DFT results

[ZrCl(OH)2(H2O)3]+ in water, S = 0 state in an octahedral environment; B3LYP-D4/C-PCM with 12 explicit outer waters; mean distance from zirconium to the coordinated chlorine atoms: 2.533 Å; mean Zr–O(hydroxo) distance: 1.989 Å; d_avg(Zr–OH₂): 2.224 Å; number of solute–H···OH₂ hydrogen bonds to the outer waters: 7; number of hydrogen bonds donated to the solute by outer-shell water molecules: 4